[TASK] half-Heusler TiPtGe [F-43m, #216], Te_{Ge} center, 12.5% Te doping: net spin magnetic moment per cell = 2 μB, largest local magnetic moment (spin contribution) = 0.302 μB
[HSE06] Rb2Ti6O13 (rubidium hexatitanate) [C2/m, #12], neutral V_{Ti} center (site 2 of 3), 42-atom supercell (remark: doubtful): calculated widest band gap in the vicinity of the Fermi level = 1.572 eV
[r2SCAN] ZnAl4O7 [C2/c], neutral Zn-on-Al antisite (site 2 of 2), 48-atom cell, from the pure elements (remark: doubtful: the cell isn't fully relaxed): ΔE_f = 6.60 eV
[HSE12s] Al2AsSb [C2/m, #12], Si_{Sb} center, 1 of 18 replaced: density of states N(E) averaged over approximately E_F ± 0.4 eV = 0.315 states/eV per atom
[SCAN+rVV10] Rb2ZnAsH [P21/m, #11], neutral V_{Rb} center (17-fold site), 30-atom supercell, referenced to the pure elements (remark: doubtful: it includes the strain energy of another functional's geometry): ΔE_f = 2.37 eV
[LDA] ZrTaSi [P4/nmm, #129], (100)-oriented surface, 7.6 Å thick film (remark: doubtful: it includes the strain energy of another functional's geometry): specific surface energy = 2.74 J/m²
[MS-B86bl] Sc4Co2Au [R-3m, #166], (0001)-oriented surface, 21.3 Å thick film: density of states N(E) averaged over approximately E_F ± 0.2 eV = 0.575 states/eV per atom
[r2SCAN] YScAuAg [P4mm, #99], (110)-oriented surface, 7.3 Å thick film: specific surface energy = 1.15 J/m²